Within transition-state theory on r2SCAN+rVV10, the reaction Ti-O + H2O → Ti-OH + H-O of one molecule with one Ti-O bond in amorphous TiO2 (at one 2.02 Å bond picked as typical, with the attacked Ti bonded to 6 O, and the leaving O to 3 Ti at angles of 101° and 138° to the bond) (remark: not checked against measurements; a learned potential made the glass; other bonds change too; may be several orders of magnitude too high; the search is unsure in glasses with a metal; rough, as the saddle's unstable mode wasn't resolved; the attacked bond doesn't fully break; a higher saddle may lie on the way; no tunnelling or back reaction) is found to have a log₁₀ k_eff (effective rate per bond in s⁻¹, equilibrium with 1 bar gas, 25 °C) of -20.0.